Relaxed structures from a DFT study of Pt on Al's site in ScAl7N8 (Cm)

They can include metastable forms and reference structures, such as a clean host or a free molecule. Learned potentials proposed many of the starting structures, and made any amorphous part.

A periodic cell (Al55N64PtSc8, charge -3), relaxed in r2SCAN with forces of up to 0.12 eV/Å left:
128
Lattice="-10.0372 -6.3218 -0.0035 10.0372 -6.3218 0.0035 0.0141 -6.3218 10.9645" pbc="T T T"
Al 0.006 -9.487 0.033
N 2.002 -6.314 0.003
Al 5.028 -6.305 0.034
N 6.995 -6.329 0.017
Sc -5.029 -3.254 0.001
N -2.931 -3.155 0.005
Al 0.012 -3.153 0.026
Pt -4.526 -6.613 0.315
Al -2.468 -11.06 0.946
Al 2.514 -11.087 0.945
Al -7.61 -7.887 0.947
Al -2.502 -7.899 0.925
Al 2.529 -7.889 0.921
Al 7.549 -7.917 0.945
Al 2.541 -4.738 0.92
N -0.584 -10.99 1.005
N -0.561 -8.037 1.026
N 4.428 -7.814 0.967
N 4.438 -4.794 0.963
Al -2.419 -4.702 0.958
N -0.523 -4.585 1.046
N -0.603 -1.66 0.997
N -5.733 -4.693 1.104
N -5.851 -7.982 1.167
Al -5.004 -11.053 2.727
Al 5.03 -7.902 2.734
Al -4.952 -7.839 2.728
Al -4.977 -4.793 2.728
N -3.084 -11.078 2.759
Al 0.016 -11.057 2.761
N 1.899 -11.062 2.782
N -8.179 -7.909 2.795
N -3.027 -7.909 2.819
Al 0.05 -7.933 2.751
N 1.962 -7.923 2.766
N 6.949 -7.895 2.761
Al 10.021 -7.916 2.77
N -3.055 -4.757 2.776
Al 0.069 -4.708 2.767
N 1.974 -4.714 2.77
N 4.413 -6.319 3.546
Al 2.506 -12.649 3.64
Al -7.428 -9.454 3.646
N -0.614 -9.494 3.565
Al 2.602 -9.504 3.647
N -5.652 -6.318 3.592
Al 2.532 -6.321 3.638
N -0.641 -3.162 3.568
Al -2.473 -12.644 3.66
N -0.564 -12.642 3.675
N -5.518 -9.465 3.679
Al -2.495 -9.492 3.654
N 4.515 -9.493 3.683
Al 7.519 -9.491 3.652
Al -2.41 -6.329 3.66
N -0.486 -6.32 3.674
N -2.964 -12.646 5.486
Al 0.032 -12.644 5.504
N 1.981 -12.643 5.506
N -7.957 -9.476 5.476
Al -4.966 -9.46 5.491
N -3.013 -9.48 5.506
Sc 0.018 -9.477 5.482
N 2.082 -9.487 5.479
Al 5.063 -9.501 5.503
N 7.015 -9.494 5.504
Sc -4.996 -6.319 5.489
N -2.927 -6.321 5.487
Al 0.059 -6.323 5.517
N 2.016 -6.322 5.505
Sc 4.992 -6.322 5.511
Sc 0.017 -3.167 5.478
Al -2.465 -14.218 6.419
Al 2.572 -14.236 6.424
N -0.579 -14.142 6.444
Al -2.465 -11.074 6.421
N -0.579 -11.148 6.447
Al 7.58 -11.08 6.434
Al -7.456 -11.037 6.435
Al 2.569 -11.05 6.426
N -5.585 -10.919 6.422
N 4.456 -8.041 6.442
Al -2.458 -7.889 6.431
Al 2.584 -7.927 6.444
N 4.447 -10.98 6.479
N -5.586 -7.983 6.471
N -0.579 -7.805 6.468
N -0.577 -4.838 6.465
Al -4.984 -14.218 8.231
N -3.053 -14.246 8.217
Al 0.063 -14.217 8.203
N 1.962 -14.218 8.225
N -8.126 -11.061 8.22
Al -4.996 -11.056 8.205
Al 0.06 -11.072 8.206
N 1.959 -11.064 8.227
N 6.955 -11.051 8.236
N -3.068 -11.042 8.215
Al -5.001 -7.925 8.244
N -3.085 -7.92 8.238
Al 0.027 -7.888 8.23
N 1.91 -7.905 8.228
Al 0.03 -4.758 8.226
Al 5.039 -11.032 8.251
N -5.647 -12.632 8.808
N -0.546 -12.647 8.926
N -5.653 -9.489 9.011
N 4.391 -9.472 9.028
N -0.649 -6.322 9.005
Al -2.424 -15.802 9.139
N -0.513 -15.803 9.126
Al 2.509 -15.816 9.126
Al -7.435 -12.643 9.118
Al -2.45 -12.637 9.068
N 4.485 -12.64 9.146
Al 7.511 -12.644 9.125
Al -2.443 -9.497 9.144
N -0.532 -9.488 9.133
Al 2.517 -9.469 9.132
Al 2.551 -12.641 9.159
N -8.029 -12.639 10.936
N -2.44 -12.563 10.905
Sc 10.005 -12.641 10.949
N -2.858 -15.855 10.953
N 1.955 -15.806 10.963
Sc -4.953 -15.651 10.96
Sc -0.181 -12.636 10.958
N 1.934 -9.483 10.955

A periodic cell (Al55N64PtSc8, charge -2, atomic moments summing to 0.7 μB), relaxed in r2SCAN:
128
Lattice="-10.0372 -6.3218 -0.0035 10.0372 -6.3218 0.0035 0.0141 -6.3218 10.9645" pbc="T T T"
N -2.933 -9.482 0.007
Al 0.027 -9.494 0.027
N 1.956 -9.492 0.003
Sc -5.028 -9.352 0.007
N 2.016 -6.322 0.002
Al 5.03 -6.322 0.031
N 6.993 -6.322 0.018
Sc -5.028 -3.292 0.007
N -2.934 -3.162 0.007
N 1.955 -3.153 0.003
Al 0.027 -3.15 0.027
Pt -4.526 -6.328 0.307
Al 2.467 -11.103 0.948
Al -2.488 -11.045 0.943
Al -7.572 -7.863 0.944
Al 2.538 -7.895 0.925
Al 7.549 -7.92 0.946
Al 2.538 -4.748 0.925
N -0.602 -10.977 0.997
N -0.529 -8.041 1.026
Al -2.421 -7.928 0.966
N 4.437 -7.843 0.961
N 4.437 -4.801 0.961
Al -2.419 -4.714 0.966
N -0.528 -4.602 1.026
N -0.602 -1.666 0.996
N -5.771 -7.861 1.117
N -5.768 -4.785 1.116
Al -5.003 -11.062 2.731
Al 5.034 -7.904 2.734
N -3.088 -11.073 2.757
Al -0.001 -11.051 2.76
N 1.884 -11.059 2.783
N -8.154 -7.907 2.779
N -3.05 -7.896 2.786
Al 0.063 -7.932 2.762
N 1.967 -7.925 2.765
N 6.949 -7.893 2.761
Al 10.035 -7.914 2.764
Al -4.973 -7.845 2.753
Al -4.972 -4.8 2.753
N -3.049 -4.749 2.785
Al 0.063 -4.712 2.762
N 1.967 -4.719 2.765
N 4.41 -6.322 3.538
Al 2.501 -12.644 3.647
Al -7.443 -9.461 3.648
N -0.629 -9.484 3.56
N -5.653 -6.322 3.606
Al 2.529 -6.322 3.639
N -0.63 -3.16 3.56
Al -2.47 -12.644 3.659
N -0.561 -12.643 3.671
N -5.529 -9.465 3.666
Al -2.508 -9.485 3.651
Al 2.595 -9.505 3.651
N 4.509 -9.501 3.668
Al 7.529 -9.482 3.654
Al -2.414 -6.322 3.664
N -0.492 -6.322 3.669
N -2.965 -12.644 5.484
Al 0.029 -12.644 5.507
N 1.978 -12.644 5.508
Sc 5.036 -12.644 5.511
N -7.962 -9.476 5.474
Al -4.976 -9.462 5.493
N -3.024 -9.475 5.5
Sc 0.011 -9.478 5.479
N 2.076 -9.489 5.477
Al 5.062 -9.504 5.495
N 7.014 -9.491 5.503
N -2.932 -6.322 5.488
Al 0.053 -6.322 5.517
N 2.009 -6.322 5.501
Sc 4.992 -6.322 5.503
Sc 0.011 -3.166 5.479
Al -2.468 -14.216 6.418
Al 2.565 -14.238 6.427
Al -2.468 -11.072 6.418
Al 7.577 -11.077 6.436
Al -7.463 -11.039 6.432
Al 2.565 -11.049 6.426
N -5.589 -10.924 6.423
N 4.448 -8.042 6.426
Al -2.46 -7.889 6.432
Al 2.574 -7.926 6.436
N -0.582 -14.14 6.45
N -0.582 -11.147 6.45
N 4.444 -10.975 6.482
N -5.593 -7.99 6.478
N -0.582 -7.807 6.466
N -0.582 -4.837 6.466
N -3.064 -14.243 8.218
Al 0.061 -14.218 8.206
N 1.961 -14.222 8.231
N -8.128 -11.06 8.22
Al -4.994 -11.066 8.203
Al 0.061 -11.07 8.206
N 1.961 -11.066 8.231
N -3.064 -11.046 8.218
N 6.953 -11.045 8.243
Al -4.998 -7.933 8.248
N -3.085 -7.922 8.24
Al 0.025 -7.888 8.227
N 1.909 -7.907 8.223
Al 5.043 -7.9 8.207
Al 0.025 -4.757 8.227
Al 5.039 -11.033 8.252
N -5.646 -12.644 8.82
N -0.546 -12.644 8.938
N -5.643 -9.499 9.025
N 4.394 -9.468 9.029
N -0.651 -6.322 9.004
Al -2.439 -15.793 9.144
N -0.524 -15.801 9.138
Al 2.516 -15.821 9.124
Al -7.443 -12.644 9.109
Al -2.441 -12.644 9.054
N 4.489 -12.644 9.147
Al 7.509 -12.644 9.122
Al -2.439 -9.495 9.144
N -0.524 -9.487 9.139
Al 2.515 -9.467 9.125
Al 2.56 -12.644 9.153
N -8.042 -12.644 10.927
N -2.469 -12.642 10.913
Sc 9.988 -12.644 10.949
Sc -0.133 -12.644 10.952

A periodic cell (Al55N64PtSc8, atomic moments summing to 0.8 μB), relaxed in r2SCAN:
128
Lattice="-10.0372 -6.3218 -0.0035 10.0372 -6.3218 0.0035 0.0141 -6.3218 10.9645" pbc="T T T"
N -2.937 -9.487 0.01
Al 0.011 -9.478 0.031
N 1.967 -9.485 0.023
Sc -5.01 -9.421 -0.001
Sc 0.011 -6.321 -0.001
N 2.078 -6.322 0.009
Al 5.048 -6.322 0.036
N 6.991 -6.322 0.022
Sc -5.01 -3.222 0
N -2.936 -3.157 0.01
Al 0.011 -3.165 0.031
N 1.967 -3.159 0.022
Al -2.455 -11.065 0.938
Al 2.57 -7.892 0.948
Al 7.583 -7.9 0.941
Al 2.57 -4.752 0.947
N -0.551 -11.012 0.969
Al 2.567 -11.014 1.016
Al -7.471 -7.953 1.012
N -0.609 -7.983 0.988
Al -2.506 -7.908 0.955
N 4.45 -7.831 0.978
N 4.45 -4.813 0.977
Al -2.505 -4.735 0.955
N -0.609 -4.66 0.989
N -0.55 -1.63 0.968
N -5.644 -7.93 1.201
N -5.643 -4.714 1.203
Al -4.982 -11.071 2.742
Al 0.032 -7.92 2.746
Al 5.055 -7.894 2.746
Al 0.032 -4.723 2.746
N -3.068 -11.074 2.752
Al 0.016 -11.056 2.759
N 1.912 -11.061 2.788
Al -10.021 -7.909 2.755
N -8.125 -7.905 2.784
N -3.059 -7.879 2.786
N 1.945 -7.923 2.756
N 6.969 -7.891 2.755
N -3.059 -4.765 2.786
N 1.945 -4.721 2.756
Al 5.084 -11.085 2.865
Al -4.954 -7.88 2.86
N -0.624 -9.485 3.536
N 4.403 -6.322 3.536
N -0.623 -3.159 3.536
Al -2.501 -9.484 3.643
Al 7.537 -9.481 3.646
N -5.638 -6.322 3.631
Al 2.519 -6.322 3.636
Al -2.45 -12.644 3.662
N -0.537 -12.643 3.676
Al 2.514 -12.644 3.675
Al -7.454 -9.479 3.669
N -5.535 -9.493 3.695
Al 2.584 -9.487 3.672
N 4.502 -9.472 3.699
Al -2.413 -6.322 3.681
N -0.5 -6.322 3.672
N -2.962 -12.644 5.484
Al 0.036 -12.643 5.519
N 1.982 -12.644 5.521
Sc 5.033 -12.644 5.548
N -7.987 -9.469 5.481
Al -4.969 -9.467 5.51
N -3.013 -9.475 5.501
Sc -0.016 -9.484 5.48
N 2.05 -9.497 5.484
Al 5.068 -9.498 5.513
N 7.025 -9.491 5.505
Sc 10.022 -9.481 5.483
N -2.934 -6.322 5.498
Al 0.052 -6.322 5.519
N 2.006 -6.322 5.499
Sc 4.997 -6.322 5.489
Al -2.46 -14.209 6.422
Al 2.551 -14.238 6.442
Al -2.461 -11.078 6.422
Al 7.584 -11.08 6.443
Al -7.479 -11.029 6.409
Al 2.551 -11.049 6.442
N -5.605 -10.933 6.423
N 4.433 -8.032 6.425
Al -2.453 -7.885 6.44
Al 2.558 -7.937 6.412
N -0.58 -14.129 6.476
N -0.58 -11.157 6.475
N 4.436 -10.965 6.495
N -5.601 -8 6.492
N -0.574 -7.804 6.479
N -0.573 -4.839 6.479
N -3.067 -14.257 8.226
Al 0.025 -14.201 8.238
Al -10.009 -11.073 8.231
N -8.112 -11.06 8.22
Al 0.025 -11.086 8.238
Al -4.965 -10.992 8.161
N -3.067 -11.032 8.227
Al 5.073 -7.975 8.163
Al 0.028 -7.893 8.235
N 1.925 -7.906 8.223
N 1.934 -14.206 8.253
N 1.934 -11.082 8.252
N 6.973 -11.055 8.254
Al 5.057 -11.048 8.253
Al -4.98 -7.919 8.25
N -3.064 -7.911 8.251
N -5.57 -12.646 8.749
Al -7.431 -12.645 8.993
N -0.646 -12.644 9.043
N -5.648 -9.482 9.023
N 4.388 -9.485 9.025
Al -2.428 -15.805 9.147
N -0.516 -15.803 9.149
Al 2.511 -15.803 9.128
Al -2.542 -12.644 9.108
Al 2.591 -12.644 9.146
Al -2.428 -9.483 9.147
N -0.517 -9.485 9.149
Al 2.51 -9.485 9.127
N -0.591 -6.322 9.073
N 4.503 -12.644 9.152
Al 7.547 -12.644 9.152
Pt -5.271 -12.641 10.811
Sc -9.864 -12.642 10.948
N -7.659 -12.644 10.92
N -3.082 -12.643 10.951

A periodic cell (Al55N64PtSc8, charge +2, atomic moments summing to 0.8 μB), relaxed in r2SCAN:
128
Lattice="-10.0372 -6.3218 -0.0035 10.0372 -6.3218 0.0035 0.0141 -6.3218 10.9645" pbc="T T T"
Sc -5.003 -9.473 0.004
N -2.948 -9.489 0.004
Al 0.01 -9.47 0.021
N 1.98 -9.479 0.021
N 2.093 -6.322 0.002
Al 5.063 -6.322 0.023
N 7.005 -6.322 0.017
Sc -5.002 -3.171 0.005
N -2.948 -3.154 0.004
Al 0.009 -3.172 0.021
N 1.98 -3.165 0.021
Al -2.445 -11.067 0.938
Al 2.567 -7.881 0.948
Al 7.593 -7.899 0.941
Al 2.567 -4.763 0.948
N -0.54 -11 0.967
Al 2.491 -11.009 1.008
Al -7.548 -7.957 1.003
N -0.612 -7.976 0.977
Al -2.492 -7.922 0.954
N 4.454 -7.825 0.977
N 4.454 -4.818 0.975
Al -2.492 -4.721 0.955
N -0.612 -4.667 0.976
N -0.54 -1.641 0.965
N -5.657 -7.827 1.14
N -5.656 -4.815 1.143
Al -4.967 -11.084 2.739
N -3.061 -11.077 2.746
Al 0.03 -7.917 2.742
N 1.942 -7.92 2.747
Al 5.07 -7.882 2.743
N 6.976 -7.889 2.75
Al 0.03 -4.727 2.742
N 1.942 -4.725 2.747
Al 0.013 -11.052 2.761
N 1.92 -11.056 2.782
Al -10.024 -7.913 2.757
N -8.117 -7.91 2.778
N -3.062 -7.883 2.769
N -3.062 -4.761 2.77
Al -4.932 -7.878 2.866
Al -4.931 -4.764 2.867
N -0.621 -9.481 3.532
N 4.399 -6.322 3.526
N -0.621 -3.163 3.531
Al -2.494 -9.49 3.641
Al 7.544 -9.476 3.645
N -5.642 -6.321 3.586
Al 2.511 -6.322 3.632
Al -2.437 -12.644 3.66
N -0.524 -12.643 3.671
Al 2.502 -12.644 3.671
Al -7.463 -9.489 3.664
N -5.538 -9.488 3.659
Al 2.574 -9.477 3.667
N 4.5 -9.477 3.663
Al -2.41 -6.322 3.677
N -0.505 -6.322 3.663
N -2.956 -12.644 5.478
Al 0.045 -12.644 5.518
N 1.997 -12.644 5.514
Sc 5.016 -12.644 5.536
N -7.975 -9.474 5.475
Al -4.968 -9.473 5.505
N -3.02 -9.481 5.492
Sc -0.008 -9.484 5.476
N 2.062 -9.492 5.478
Al 5.069 -9.492 5.508
N 7.017 -9.485 5.496
Sc 10.029 -9.481 5.48
N -2.952 -6.322 5.485
Al 0.047 -6.322 5.511
N 2.002 -6.322 5.492
Sc 5.01 -6.322 5.469
Al -2.45 -14.209 6.412
Al 2.553 -14.241 6.438
Al -2.45 -11.079 6.412
Al 7.58 -11.079 6.432
Al -7.488 -11.036 6.4
N -5.605 -10.955 6.436
Al 2.553 -11.047 6.438
N 4.432 -8.011 6.439
Al -2.457 -7.886 6.428
Al 2.55 -7.929 6.403
N -0.572 -14.129 6.474
N -0.572 -11.158 6.474
N 4.441 -10.958 6.491
N -5.596 -8.008 6.488
N -0.577 -7.806 6.469
N -0.576 -4.837 6.469
N -3.065 -14.252 8.225
Al 0.03 -14.201 8.234
Al -10.013 -11.069 8.219
N -8.103 -11.058 8.218
Al 0.03 -11.086 8.234
Al 5.068 -11.052 8.245
N 6.977 -11.052 8.247
Al -4.942 -10.973 8.154
N -3.065 -11.036 8.225
Al 5.095 -7.994 8.156
Al -4.969 -7.914 8.242
N -3.061 -7.914 8.244
Al 0.025 -7.897 8.222
N 1.934 -7.908 8.221
N 1.942 -14.207 8.251
N 1.942 -11.081 8.25
N -5.563 -12.645 8.886
Al -7.481 -12.644 8.991
N -0.65 -12.644 9.049
N -5.632 -9.489 9.046
N 4.404 -9.478 9.049
Al -2.421 -15.809 9.137
N -0.512 -15.802 9.146
Al 2.511 -15.796 9.123
Al -2.532 -12.644 9.091
Al 2.6 -12.644 9.138
N 4.513 -12.644 9.149
Al 7.55 -12.644 9.136
Al -2.421 -9.478 9.137
N -0.512 -9.486 9.146
Al 2.511 -9.492 9.122
N -0.588 -6.322 9.055
Sc -9.914 -12.642 10.937
N -7.684 -12.644 10.923
Pt -5.325 -12.643 10.879
N -3.147 -12.643 10.953
Sc 0.048 -12.643 10.957

A periodic cell (Al55N64PtSc8, charge -1, atomic moments summing to 1.6 μB), relaxed in r2SCAN:
128
Lattice="-10.0372 -6.3218 -0.0035 10.0372 -6.3218 0.0035 0.0141 -6.3218 10.9645" pbc="T T T"
N -2.95 -9.475 0.01
Al 0.03 -9.491 0.032
N 1.971 -9.493 0.013
Sc -5.033 -9.391 0
N -2.75 -6.322 0.028
Sc -0.082 -6.322 0
N 2.03 -6.322 0.007
Al 5.037 -6.322 0.034
N 6.995 -6.322 0.022
Sc -5.032 -3.252 0
N -2.949 -3.169 0.011
Al 0.03 -3.152 0.032
N 1.971 -3.151 0.013
Al -2.484 -11.045 0.945
Al 2.547 -7.893 0.937
Al 7.554 -7.92 0.949
Al 2.547 -4.75 0.937
Al 2.523 -11.08 0.974
N -0.594 -10.979 0.993
N -0.552 -8.023 1.012
Al -7.515 -7.885 0.97
Al -2.439 -7.922 0.965
N 4.438 -7.833 0.971
N 4.438 -4.81 0.97
Al -2.439 -4.722 0.965
N -0.551 -4.62 1.013
N -0.594 -1.663 0.993
N -5.684 -7.882 1.153
N -5.683 -4.761 1.155
Al -4.999 -11.068 2.737
Al 5.038 -7.898 2.74
N -3.086 -11.072 2.758
N 1.902 -11.058 2.783
Al 0.008 -11.05 2.759
N -8.135 -7.907 2.779
Al -4.972 -7.87 2.809
N -3.066 -7.882 2.775
Al 0.051 -7.927 2.759
N 1.956 -7.924 2.764
N 6.951 -7.893 2.762
Al -4.972 -4.773 2.81
N -3.066 -4.761 2.775
Al 0.051 -4.717 2.759
N 1.956 -4.72 2.764
Al 0.008 -1.593 2.759
N 4.402 -6.322 3.539
Al -2.511 -9.481 3.646
N -0.632 -9.482 3.552
Al 7.526 -9.485 3.649
N -5.644 -6.322 3.616
Al 2.521 -6.322 3.64
N -0.632 -3.161 3.553
Al -2.462 -12.644 3.66
N -0.549 -12.643 3.671
Al 2.506 -12.643 3.66
Al -7.452 -9.469 3.659
N -5.537 -9.48 3.68
Al 2.585 -9.496 3.662
N 4.5 -9.485 3.684
Al -2.42 -6.322 3.668
N -0.502 -6.322 3.67
N -2.966 -12.644 5.484
Al 0.028 -12.643 5.511
N 1.976 -12.644 5.512
Sc 5.032 -12.644 5.527
N -7.978 -9.473 5.478
Al -4.978 -9.463 5.5
N -3.025 -9.475 5.501
Sc -0.007 -9.483 5.482
N 2.059 -9.493 5.481
Al 5.06 -9.502 5.503
N 7.013 -9.49 5.504
Sc 10.031 -9.483 5.486
N -2.936 -6.322 5.491
Al 0.046 -6.322 5.518
N 2.001 -6.322 5.501
Sc 4.993 -6.322 5.495
Al -2.466 -14.21 6.423
Al 2.552 -14.237 6.434
Al -2.466 -11.077 6.423
Al 2.552 -11.051 6.434
Al 7.576 -11.077 6.439
Al -7.478 -11.035 6.421
N -5.603 -10.928 6.419
N 4.434 -8.037 6.421
Al -2.461 -7.888 6.436
Al 2.559 -7.931 6.424
N -0.584 -14.133 6.464
N -0.585 -11.154 6.465
N 4.435 -10.972 6.486
N -5.602 -7.993 6.483
N -0.583 -7.807 6.472
N -0.582 -4.837 6.472
N -3.068 -14.245 8.226
Al 0.035 -14.207 8.225
N 1.94 -14.213 8.241
N -8.124 -11.061 8.22
Al 0.036 -11.081 8.225
N 1.94 -11.075 8.241
Al -4.977 -11.01 8.171
N -3.068 -11.043 8.227
Al 5.042 -11.044 8.25
N 6.956 -11.048 8.249
Al 5.061 -7.956 8.174
Al -4.995 -7.922 8.247
N -3.081 -7.918 8.246
Al 0.02 -7.891 8.231
N 1.912 -7.905 8.223
Al 0.02 -4.753 8.231
N -5.631 -12.645 8.742
N -0.603 -12.644 8.995
N -5.655 -9.485 9.015
N 4.382 -9.481 9.018
N -0.632 -6.322 9.026
Al -2.439 -15.797 9.149
N -0.524 -15.802 9.148
Al 2.506 -15.81 9.124
Al -7.481 -12.644 9.076
Al -2.499 -12.644 9.122
Al 7.521 -12.644 9.132
N -0.524 -9.486 9.148
Al 2.506 -9.478 9.124
Al 2.566 -12.644 9.152
N 4.49 -12.644 9.152
Al -2.439 -9.491 9.15
Pt -5.047 -12.643 10.749
N -7.958 -12.644 10.937
Sc 10.037 -12.643 10.962

A periodic cell (Al55N64PtSc8, charge -3), relaxed in r2SCAN:
128
Lattice="-10.0372 -6.3218 -0.0035 10.0372 -6.3218 0.0035 0.0141 -6.3218 10.9645" pbc="T T T"
N -2.935 -9.489 0.005
Al 0.033 -9.497 0.04
N 1.961 -9.48 0.01
N -8.084 -6.289 0.022
Sc -0.191 -6.321 0.002
N 2.006 -6.316 0.011
Al 5.027 -6.319 0.043
N 6.995 -6.325 0.024
Sc 9.971 -6.316 0.008
Sc -5.042 -3.243 0.005
N -2.944 -3.17 0.015
Al 0.05 -3.143 0.04
N 1.972 -3.149 0.006
N -2.519 -6.307 0.055
Al -7.491 -7.862 0.937
Al -2.436 -7.916 0.948
Al 2.535 -7.883 0.936
Al 2.545 -4.748 0.935
Al 2.536 -11.076 0.962
Al -2.491 -11.04 0.952
N -0.61 -10.972 1.014
N -0.53 -8.053 1.038
Al 7.548 -7.927 0.954
N 4.431 -7.816 0.989
N 4.433 -4.822 0.986
Al -2.41 -4.72 0.965
N -0.513 -4.584 1.04
N -0.608 -1.669 1.006
N -5.696 -4.717 1.092
N -5.691 -7.977 1.199
Al -5.003 -11.063 2.746
Al -4.985 -4.772 2.736
N -3.086 -11.07 2.769
N 1.905 -11.051 2.793
Al 0.016 -11.05 2.764
Al -10.024 -7.915 2.756
N -8.137 -7.907 2.779
Al -4.953 -7.876 2.801
N -3.046 -7.883 2.78
Al 0.07 -7.932 2.766
N 1.974 -7.919 2.783
Al 5.035 -7.896 2.756
N 6.952 -7.895 2.77
N -3.062 -4.761 2.771
Al 0.077 -4.708 2.768
N 1.979 -4.72 2.784
Al 2.512 -12.645 3.644
Al -2.497 -9.479 3.648
N -0.619 -9.483 3.571
N -5.64 -6.315 3.585
N 4.428 -6.322 3.586
N -0.627 -3.159 3.565
Al -2.47 -12.643 3.67
N -0.554 -12.643 3.675
Al -7.435 -9.457 3.659
N -5.524 -9.47 3.692
Al 2.605 -9.5 3.668
N 4.516 -9.494 3.689
Al 7.528 -9.492 3.651
Al -2.403 -6.318 3.657
N -0.482 -6.319 3.678
Al 2.547 -6.321 3.662
N -2.963 -12.646 5.496
Al 0.033 -12.647 5.509
N 1.979 -12.648 5.503
N -7.97 -9.473 5.483
N -3.008 -9.47 5.503
Sc 0.017 -9.482 5.493
N 2.077 -9.495 5.492
Al 5.071 -9.518 5.507
N 7.027 -9.505 5.504
Al -4.961 -9.445 5.486
Sc -4.983 -6.329 5.481
N -2.912 -6.327 5.485
Al 0.069 -6.325 5.529
N 2.024 -6.326 5.524
Sc 0.008 -3.168 5.488
Sc -5.047 -12.654 5.568
Al -2.464 -14.22 6.431
Al 2.56 -14.235 6.433
Al -2.457 -11.078 6.432
Al 2.564 -11.062 6.434
Al 7.592 -11.086 6.44
N -5.591 -10.881 6.39
N 4.459 -8.08 6.448
Al -2.444 -7.889 6.439
N -0.578 -14.14 6.453
N -0.578 -11.153 6.456
Al -7.458 -11.032 6.451
N 4.445 -11.011 6.456
N -5.592 -7.976 6.474
Al 2.594 -7.94 6.462
N -0.567 -7.808 6.481
N -0.569 -4.843 6.477
Al -4.96 -10.964 8.144
N -3.045 -14.269 8.217
Al 0.032 -14.21 8.222
N 1.94 -14.218 8.234
Al -10.002 -11.085 8.239
N -8.124 -11.065 8.241
Al 0.033 -11.091 8.226
N 1.933 -11.088 8.231
Al 5.046 -11.088 8.222
N 6.961 -11.067 8.241
N -3.055 -11.029 8.231
Al -4.998 -7.921 8.244
N -3.08 -7.923 8.243
Al 0.04 -7.89 8.244
N 1.921 -7.91 8.246
Al 5.056 -7.95 8.274
N -5.645 -12.563 8.548
N -0.607 -12.651 8.961
N 4.366 -9.575 8.962
N -5.657 -9.473 9.01
N -0.643 -6.328 9.016
Al -2.435 -15.805 9.147
N -0.521 -15.811 9.148
Al 2.505 -15.815 9.129
Al -7.41 -12.661 9.149
Al 7.521 -12.652 9.131
Al 2.518 -9.492 9.123
Al -2.543 -12.66 9.163
N 4.484 -12.664 9.154
Al 2.547 -12.649 9.166
Al -2.43 -9.493 9.16
N -0.52 -9.486 9.152
Pt -5.201 -13.081 10.531
Sc -5.02 -15.713 10.905

A periodic cell (Al55N64PtSc8, charge -3), relaxed in r2SCAN:
128
Lattice="-10.0372 -6.3218 -0.0035 10.0372 -6.3218 0.0035 0.0141 -6.3218 10.9645" pbc="T T T"
N -2.918 -9.485 0.008
Al 0.033 -9.505 0.03
Sc -0.2 -6.322 0.013
N 1.994 -6.321 0.01
Al 5.021 -6.322 0.036
N 6.988 -6.322 0.018
N -2.918 -3.159 0.008
Al 0.033 -3.138 0.03
N -2.492 -6.322 0.141
Al -2.488 -11.048 0.942
Al -7.5 -7.879 0.949
Al 2.535 -7.897 0.924
Al 7.55 -7.917 0.945
Al 2.535 -4.746 0.925
Al 2.538 -11.087 0.952
N -0.604 -10.986 1.003
N -0.511 -8.068 1.04
Al -2.406 -7.948 0.987
N 4.43 -7.828 0.968
N 4.431 -4.815 0.968
Al -2.406 -4.695 0.987
N -0.511 -4.575 1.041
N -0.604 -1.657 1.003
N -5.717 -7.963 1.136
N -5.716 -4.68 1.135
Al 5.029 -7.902 2.735
Al 5.029 -4.741 2.735
N -3.088 -11.073 2.756
N 1.897 -11.056 2.786
Al 0.011 -11.05 2.759
Al -10.026 -7.915 2.755
N -8.141 -7.909 2.783
Al -4.988 -7.879 2.758
N -3.068 -7.893 2.781
Al 0.071 -7.937 2.768
N 1.972 -7.924 2.776
N 6.949 -7.893 2.76
Al -4.987 -4.764 2.757
N -3.068 -4.75 2.781
Al 0.071 -4.707 2.768
N 1.972 -4.72 2.776
Al 2.511 -12.644 3.64
Al -2.516 -9.481 3.649
N -0.632 -9.487 3.567
N -5.643 -6.322 3.585
Al 2.536 -6.322 3.649
N 4.414 -6.322 3.555
N -0.632 -3.156 3.567
Al -2.464 -12.644 3.653
N -0.551 -12.643 3.667
Al -7.434 -9.464 3.656
N -5.526 -9.484 3.701
Al 2.604 -9.502 3.659
N 4.511 -9.481 3.704
Al 7.522 -9.484 3.652
Al -2.426 -6.322 3.652
N -0.499 -6.322 3.669
Sc -5.029 -12.644 5.514
N -2.949 -12.644 5.473
Al 0.042 -12.644 5.5
N 1.989 -12.644 5.503
Sc 5.023 -12.644 5.498
N -7.96 -9.481 5.483
Al -4.976 -9.477 5.518
N -3.024 -9.473 5.494
Sc 0.013 -9.473 5.486
N 2.077 -9.485 5.487
Al 5.062 -9.489 5.521
N 7.014 -9.492 5.497
N -2.944 -6.322 5.481
Al 0.046 -6.322 5.52
N 2.003 -6.322 5.511
Sc 0.013 -3.171 5.486
Al -2.449 -14.215 6.409
Al 2.557 -14.237 6.436
N -0.564 -14.137 6.444
N -0.564 -11.151 6.444
Al -2.449 -11.072 6.409
Al 2.557 -11.05 6.435
Al 7.563 -11.077 6.434
Al -7.456 -11.042 6.448
Al -2.474 -7.889 6.431
N 4.438 -10.978 6.48
N -5.584 -10.938 6.456
N -5.599 -7.988 6.477
N 4.454 -8.028 6.458
Al 2.581 -7.924 6.451
N -0.598 -7.804 6.466
N -0.598 -4.84 6.465
N -3.034 -14.274 8.178
Al 0.024 -14.201 8.223
N 1.933 -14.212 8.235
N -8.16 -11.054 8.22
Al 0.024 -11.087 8.223
N 1.933 -11.076 8.235
N 6.946 -11.052 8.245
N -3.034 -11.014 8.179
Al -5.008 -7.928 8.248
N -3.091 -7.914 8.242
Al 0.002 -7.893 8.227
N 1.877 -7.913 8.223
Al 0.002 -4.751 8.227
Al -4.963 -14.222 8.26
Al -4.963 -11.066 8.26
Al 5.029 -11.038 8.251
N -5.763 -12.644 8.769
N -0.618 -12.644 8.972
N -5.669 -9.484 9.006
N 4.368 -9.482 9.009
N -0.651 -6.322 9.016
Al -2.439 -15.791 9.14
N -0.53 -15.804 9.142
Al 2.499 -15.815 9.123
Al -7.533 -12.644 9.117
N 4.476 -12.644 9.149
Al 7.507 -12.644 9.128
Al -2.439 -9.496 9.14
N -0.53 -9.484 9.143
Al 2.5 -9.473 9.123
Al -2.57 -12.644 9.157
Al 2.541 -12.644 9.165
Pt -4.577 -12.646 10.535
N 1.965 -15.817 10.963
Sc -5.002 -15.688 10.951
N -8.023 -12.644 10.955
Sc 10.008 -12.644 10.965
Sc -5.002 -9.599 10.951
N 1.965 -9.47 10.963
